With DFT (r2SCAN), we obtain for interstitial fluorine in monoclinic hafnium(IV) oxide (in the q = -1 charge state) (remark: such values missed their lab check, which had only other elements; the frozen core may make Hf's shifts 10 to 20% too large) an initial-state Hf 4f binding-energy shift from the perfect crystal (one atom 4.4 Å from the defect's centre) of -0.29 eV.